Computed values

monoclinic tetraboron carbide (B4C) [Cm, monoclinic], As-for-C substitution (As_C), 2a site, CN = 6 (B), d_avg = 1.74 Å
functional: r2SCAN
distance from the As atom to its nearest neighbour, B (charge +1): 1.86 Å
displacement of the As atom from the lattice site (charge +1): 0.17 Å
distance from the As atom to its nearest neighbour, B (charge -1): 1.90 Å
displacement of the As atom from the lattice site (charge -1): 0.28 Å

zinc-blende BP [F-43m], interstitial As
functional: HSE06
distance from the As atom to its nearest neighbour, B (charge +1): 1.91 Å
distance from the As atom to its nearest neighbour, B (charge 0): 1.91 Å
distance from the As atom to its nearest neighbour, B (charge -1): 1.92 Å

Al7BN8 [Cm], interstitial As, an ordered alloy
functional: r2SCAN
distance from the As atom to its nearest neighbour, B (charge -3): 1.93 Å